Computed values

| crystal | space group | case | functional | remark | surface energy γ [J m-2] |
|---|---|---|---|---|---|
| Zr₃Ru₂NiGa₃ | #189 | (101̄0) slab, t_film = 12.3 Å | GGA-PBEsol | - | 2.21 |
| Ag2Al | C2/c | (100) surface, 10.6 Å film | PET-MAD-S 1.6 (machine-learned potential) | - | 1.12 |
| LiSnAs | #166 | (101̄1) slab, t_film = 10.8 Å | PET-OMat-S (machine-learned potential) | - | 0.30 |
| Ba₂MgAu₆Si | #166 | (112̄0) slab, t_film = 6.7 Å | HSE | doubtful: it includes the strain energy of another functional's geometry | 0.52 |
| Cu₂CdGeSeTe₃ | #8 | (010) slab, t_film = 4.3 Å | r²SCAN | - | 0.38 |
| CuBSSe | #9 | (010) slab, t_film = 7.2 Å | PBEsol+D3(BJ) | doubtful: it includes the strain energy of another functional's geometry | 0.90 |
| AgCu₂ | #139 | (110) slab, t_film = 9.6 Å | HSE | doubtful: it includes the strain energy of another functional's geometry | 1.06 |
| Cs₂MgCl₄ | #139 | (100) slab, t_film = 5.1 Å | r²SCAN | - | 0.18 |
| TiMo₃ | #11 | (010) slab, t_film = 6.6 Å | vdW-DF2 | doubtful: it includes the strain energy of another functional's geometry | 2.21 |
| HfNb2P | Cmcm | (010) surface, 14.7 Å film | r²SCAN | - | 2.42 |
| BaMg₅Pt₂ | #71 | (010) slab, t_film = 12.2 Å | r²SCAN | - | 0.76 |
| Ta₂W | #139 | (001) slab, t_film = 14.6 Å | GGA-PBEsol | - | 3.00 |